1. Mg5AgIn [P4/mmm]: MACE-MPA-0 (machine-learned potential) lowest zone-centre optic mode frequency (negative when imaginary) 76.15 cm-1
2. Ir4NiCu [P3m1]: PET-OMat-S (machine-learned potential) lowest zone-centre optic mode frequency (negative when imaginary) 47.11 cm-1